DFT results

Q: What does HSE06 hybrid DFT give for the (10-14) facet of TlGdTe<sub>2</sub> in No. 166 (terminated by Te over TlGd, from the bulk band edges)?
A: The electron affinity is 3.0 eV.

Task: estimate the r2SCAN+U result for the (0001) facet of CaMn(CO<sub>3</sub>)<sub>2</sub> in No. 148 (terminated by half a plane of Ca over CO<sub>3</sub>, from the bulk band edges).
Answer: electron affinity 0.6 eV

Task: estimate the HSE06 hybrid DFT result for the (100) facet of Ti<sub>3</sub>Sn<sub>2</sub>O<sub>10</sub> in No. 35 (terminated by 5 O over Ti<sub>6</sub>Sn<sub>4</sub>O<sub>10</sub>, from the bulk band edges).
Answer: electron affinity 5.2 eV

Task: estimate the r2SCAN meta-GGA result for the (111) facet of ThTi<sub>2</sub>O<sub>6</sub> in No. 15 (terminated by O over O and TiO<sub>2</sub>, from the bulk band edges).
Answer: electron affinity 3.6 eV

Q: What does HSE06 hybrid DFT give for the (100) facet of Sr<sub>8</sub>PtSi<sub>2</sub>O<sub>14</sub> in No. 5 (terminated by O over O and Sr, from the bulk band edges)?
A: The electron affinity is 1.0 eV.

Task: estimate the r2SCAN meta-GGA result for the (001) facet of La<sub>2</sub>O<sub>2</sub>(O<sub>2</sub>) in No. 12 (terminated by O over La, from the bulk band edges).
Answer: electron affinity 1.3 eV

Task: estimate the r2SCAN meta-GGA result for the (10-1) surface of Ca3Al2TiO8 in P21 (ending in CaAl over O, from the bulk band edges).
Answer: electron affinity 1.7 eV

Task: estimate the HSE06 hybrid DFT result for the (100) surface of NaAu(CN3S2)2·3H2O in P-1 (ending in HO (out of NSHO2) over 2 H (out of N2H2), 2 N (out of N2H2), NSO (out of NSHO2) and N, from the bulk band edges).
Answer: electron affinity 3.2 eV